Task: estimate the TASK on r2SCAN+rVV10 geometries result for the TiB2(0001)/w-AlN(0001)/TiB2(0001) junction in short circuit with Ti termination of both electrodes (8 cation layers thick, AlB2-type TiB2 strained to match the film, abrupt interfaces, single domain) (remark: the same calculation in r2SCAN+rVV10 missed its lab check; includes any change in the interface's bonding).
Answer: electron barrier change ΔΦ_n upon polarization switching (away from the electrode minus toward it) -2.06 eV

Q: What does PBEsol at r2SCAN's lattice give for a F substitutional on C complexed with an interstitial O atom in 4H-silicon carbide (P63mc, no. 186) (4H polytype, charge state +1, point group Cs)?
A: The mean separation of the defect's oxygen atom from 2 neighbouring silicon atoms is 1.646 angstrom and the mean separation of the defect's fluorine atom from 2 neighbouring silicon atoms is 1.759 angstrom.

Task: estimate the r2SCAN+rVV10 result for rock salt ZnO with Li on 8.33% of the cation sites and Ga on 8.33% of the cation sites (stress-free, one quasi-random Zn40Li4Ga4O48 cell) (remark: not checked against measurements).
Answer: a lattice parameter 4.235 angstrom

Task: estimate the r2SCAN+rVV10 result for the reaction Si-H* + Ir(acac)3 → Si-Ir(acac)2* + Hacac (ligand exchange on a hydrogen-ended surface) on silicon (100)-(2×1) surface, dimer dangling bonds each saturated by one H (surface supercell of 1.18 nm²) (remark: not checked against measurements; crowded by its periodic images).
Answer: E_a (relative to the adsorbed state) 1.87 eV, reverse activation energy from the adsorbed products 1.48 eV and E_a,overall incl. desorption (largest energy increase from any state to a later one) 1.87 eV